Simulation summary

[RPBE] Zn diffusion along the coincidence interface of Ru(0001) with O-terminated α-quartz SiO2(0001), 13:4 supercell match, relative rotation 13.9°, with the strain (-0.9% and -0.9%) applied to SiO2 (remark: the same calculation in r2SCAN missed its lab check; an idealized interface; metastable, as the host can rebuild around the defect): interstitial or interstitialcy Zn defect energy, with the most stable Zn state there as zero = 0.27 eV